DFT results

crystal; space group; method; remark; result
Pd-Sn compound Pd₅Sn; Cmmm; r²SCAN; metallic, and in good metals electrons carry most of the heat; "bulk/shear modulus ratio 3.51; longitudinal wave speed cL 4.54 km s⁻¹; sound velocity vT (shear mode) 2.06 km s⁻¹; average speed of sound 2.33 km s⁻¹; ΘD 277 K; κL,min 0.77 W/(m K)"
RbNpP₂O₈; P3̄; r²SCAN shifted to the HSE06 gap; -; "photon energy hν at the 1 per micron onset of direct absorption 3.16 eV; computed absorption edge offset above Eg 0.03 eV; photon energy hν at the 10 per micron onset of direct absorption 3.97 eV; α_dir(589 nm) 0.00 per μm; ideal solar conversion efficiency of a 0.5 micron thick PV cell without phonon-assisted absorption 1.4 %"